When a shorted FeCAP made of (001)-oriented Pca21 Hf0.5Zr0.5O2 and W(110) electrodes (8 cation planes thick, ordered alloy, bcc W strained to fit the film, abrupt single-domain model, polarization counted from cubic fluorite, with Ta in place of all the outermost cations and 1/2 O added for each outermost cation at its top interface, polarized away from the top interface, planes counted from the interface that the polarization points away from) is calculated with r²SCAN+rVV10 (remark: not checked against measurements), the local density of states at the Fermi energy in cation plane 7 is 0.0092 per eV per cation and the local density of states at the Fermi energy in cation plane 8 is 0.22 per eV per cation.
We ran r²SCAN+rVV10 on a wurtzite Al0.86Sc0.14N(0001) capacitor with short-circuited Pt(111) electrodes (8 cation layers thick, ordered alloy with zigzag minority-cation chains, fcc Pt strained to match the film, abrupt interfaces, single domain, layers numbered from the interface the polarization points away from) (remark: not checked against measurements) and found that its local density of states at the Fermi energy in cation plane 7 is 0.0058 per eV per cation and its local density of states at the Fermi energy in cation plane 8 is 0.013 per eV per cation.
We ran r²SCAN+rVV10 on a wurtzite AlN(0001) capacitor with short-circuited Ag(111) electrodes (8 cation layers thick, fcc Ag strained to match the film, abrupt interfaces, single domain, layers numbered along the polarization direction) (remark: not checked against measurements; the electrode is strained by up to 5.3%; an electrode reconstructed) and found that its local density of states at the Fermi energy in cation plane 7 is 0.0032 per eV per cation and its local density of states at the Fermi energy in cation plane 8 is 0.025 per eV per cation.
When a shorted capacitor of tetragonal (P4mm) PbTiO3 (001) between Rh-ended RhAl(001) electrodes (16 cation planes thick, ending in TiO2 below and PbO above, CsCl-type RhAl strained to fit the film, abrupt single-domain model, polarized away from the top interface, planes counted from the interface that the polarization points away from) is calculated with r²SCAN+rVV10 (remark: not checked against measurements; the electrode is strained by up to 7.8%), the local density of states at the Fermi energy in cation plane 7 is 5.1e-05 per eV per cation, the local density of states at the Fermi energy in cation plane 8 is 4.3e-05 per eV per cation, the local density of states at the Fermi energy in cation plane 9 is 8.4e-05 per eV per cation, the local density of states at the Fermi energy in cation plane 10 is 0.0024 per eV per cation, the local density of states at the Fermi energy in cation plane 11 is 0.00076 per eV per cation and the local density of states at the Fermi energy in cation plane 12 is 0.078 per eV per cation.
We ran r²SCAN+rVV10 on a wurtzite Al0.67Sc0.33N(0001) capacitor with short-circuited Pt(110) electrodes (8 cation layers thick, ordered alloy with zigzag minority-cation chains, fcc Pt strained to match the film, abrupt interfaces, single domain, layers numbered from the interface the polarization points away from) (remark: not checked against measurements; the electrode is strained by up to 6.5%) and found that its local density of states at the Fermi energy in cation plane 7 is 0.0093 per eV per cation and its local density of states at the Fermi energy in cation plane 8 is 0.019 per eV per cation.
We ran r²SCAN+rVV10 on a shorted MIM capacitor with a wurtzite Al0.67Sc0.33N(0001) layer and SrNbO3(001) electrodes (NbO2 termination) (8 cation planes thick, ordered alloy with zigzag chains of the rarer cation, cubic perovskite SrNbO3 strained to fit the film, abrupt single-domain model, polarity named as it started, planes counted from the interface that the polarization points away from) (remark: not checked against measurements; the film didn't stay uniform, so its phase and any polarization are only the starting ones) and found that its local density of states at the Fermi energy in cation plane 7 is 0.0050 per eV per cation and its local density of states at the Fermi energy in cation plane 8 is 0.037 per eV per cation.
When (0001)-oriented wurtzite-type Al0.67Sc0.33N between W-terminated WN(0001) electrodes at zero bias (8 cation planes thick, ordered alloy with zigzag chains of the rarer cation, NiAs-type WN strained to fit the film, abrupt single-domain model, planes counted from the interface that the polarization points away from) is calculated with r²SCAN+rVV10 (remark: not checked against measurements), the local density of states at the Fermi energy in cation plane 7 is 0.014 per eV per cation and the local density of states at the Fermi energy in cation plane 8 is 0.10 per eV per cation.
When a short-circuited metal-ferroelectric-metal capacitor of P4mm BaTiO3(001) with SrO-terminated SrRuO3(001) as the metal (21 cation planes thick, ending in TiO2, cubic perovskite SrRuO3 strained to fit the film, abrupt single-domain model, planes counted from the interface that the polarization points away from) is calculated with r²SCAN+rVV10 (remark: not checked against measurements), the local density of states at the Fermi energy in cation plane 7 is 3e-06 per eV per cation, the local density of states at the Fermi energy in cation plane 8 is 5.6e-08 per eV per cation, the local density of states at the Fermi energy in cation plane 9 is 2e-07 per eV per cation, the local density of states at the Fermi energy in cation plane 10 is 4.4e-09 per eV per cation, the local density of states at the Fermi energy in cation plane 11 is 1.4e-07 per eV per cation and the local density of states at the Fermi energy in cation plane 12 is 8.1e-09 per eV per cation.
We ran r²SCAN+rVV10 on a shorted FeCAP made of (001)-oriented Pca21 ZrO2 and Ir(111) electrodes (8 cation planes thick, fcc Ir strained to fit the film, abrupt single-domain model, polarization counted from cubic fluorite, planes counted from the interface that the polarization points away from) (remark: not checked against measurements; the electrode is strained by up to 6.2%) and found that its local density of states at the Fermi energy in cation plane 7 is 0.0051 per eV per cation and its local density of states at the Fermi energy in cation plane 8 is 0.068 per eV per cation.
We ran r²SCAN+rVV10 on a shorted capacitor of tetragonal (P4mm) PbTiO3 (001) between RuO2-ended SrRuO3(001) electrodes (25 cation planes thick, ending in PbO, cubic perovskite SrRuO3 strained to fit the film, abrupt single-domain model, planes counted from the interface that the polarization points away from) (remark: not checked against measurements) and found that its local density of states at the Fermi energy in cation plane 7 is 9.8e-07 per eV per cation, its local density of states at the Fermi energy in cation plane 8 is 7e-07 per eV per cation, its local density of states at the Fermi energy in cation plane 9 is 5.6e-08 per eV per cation, its local density of states at the Fermi energy in cation plane 10 is 4.7e-08 per eV per cation, its local density of states at the Fermi energy in cation plane 11 is 4.4e-09 per eV per cation and its local density of states at the Fermi energy in cation plane 12 is 1.4e-08 per eV per cation.
We ran r²SCAN+rVV10 on a shorted capacitor of tetragonal (P4mm) PbZr0.5Ti0.5O3 (001) between Cu(001) electrodes (17 cation planes thick, ending in (Zr,Ti)O2, ordered alloy, fcc Cu strained to fit the film, abrupt single-domain model, planes counted from the interface that the polarization points away from) (remark: not checked against measurements) and found that its local density of states at the Fermi energy in cation plane 7 is 4.6e-06 per eV per cation, its local density of states at the Fermi energy in cation plane 8 is 3e-07 per eV per cation, its local density of states at the Fermi energy in cation plane 9 is 2.3e-06 per eV per cation, its local density of states at the Fermi energy in cation plane 10 is 5.6e-07 per eV per cation, its local density of states at the Fermi energy in cation plane 11 is 3.3e-05 per eV per cation and its local density of states at the Fermi energy in cation plane 12 is 9e-06 per eV per cation.
When a shorted capacitor of polar (Pca21) Hf0.5Zr0.5O2 (001) between Mo(110) electrodes (8 cation planes thick, ordered alloy, bcc Mo strained to fit the film, abrupt single-domain model, polarization counted from cubic fluorite, polarized from bottom to top, with one O vacancy between cation planes 1 and 2 from the bottom, on a site that is fourfold in the bulk, one per 79 Å², neutral cell, planes counted from the interface that the polarization points away from) is calculated with r²SCAN+rVV10 (remark: not checked against measurements; the defect is spread over several sites), the local density of states at the Fermi energy in cation plane 7 is 0.0087 per eV per cation and the local density of states at the Fermi energy in cation plane 8 is 0.17 per eV per cation.
When a wurtzite AlN(0001) capacitor with short-circuited W(111) electrodes (8 cation planes thick, bcc W strained to fit the film, abrupt single-domain model, planes counted from the interface that the polarization points away from) is calculated with r²SCAN+rVV10 (remark: not checked against measurements), the local density of states at the Fermi energy in cation plane 7 is 0.0046 per eV per cation and the local density of states at the Fermi energy in cation plane 8 is 0.027 per eV per cation.
When a shorted capacitor of wurtzite GaN (0001) between Ag(111) electrodes (8 cation planes thick, fcc Ag strained to fit the film, abrupt single-domain model, planes counted from the interface that the polarization points away from) is calculated with r²SCAN+rVV10 (remark: not checked against measurements), the local density of states at the Fermi energy in cation plane 7 is 0.017 per eV per cation and the local density of states at the Fermi energy in cation plane 8 is 0.099 per eV per cation.
When a short-circuited CoAl(110)/Hf0.5Zr0.5O2(001)/CoAl(110) capacitor with a ferroelectric Pca2_1 film (8 cation planes thick, ordered alloy, CsCl-type CoAl strained to fit the film, abrupt single-domain model, polarization counted from cubic fluorite, polarized from bottom to top, with one O moved from the film's outermost layer into the electrode at the top interface, one per 79 Å², neutral cell, planes counted from the interface that the polarization points away from) is calculated with r²SCAN+rVV10 (remark: not checked against measurements; the electrode is strained by up to 6.9%), the local density of states at the Fermi energy in cation plane 7 is 0.0050 per eV per cation and the local density of states at the Fermi energy in cation plane 8 is 0.084 per eV per cation.
We ran r²SCAN+rVV10 on a shorted capacitor of polar (Pca21) Hf0.5Zr0.5O2 (001) between Ti-ended TiN(111) electrodes (8 cation planes thick, ordered alloy, rock-salt TiN strained to fit the film, abrupt single-domain model, polarization counted from cubic fluorite, polarized from bottom to top, with one O vacancy between cation planes 6 and 7 from the bottom, on a site that is threefold in the bulk, one per 79 Å², neutral cell, planes counted from the interface that the polarization points away from) (remark: not checked against measurements; the film became distorted at an interface) and found that its local density of states at the Fermi energy in cation plane 7 is 0.089 per eV per cation and its local density of states at the Fermi energy in cation plane 8 is 0.33 per eV per cation.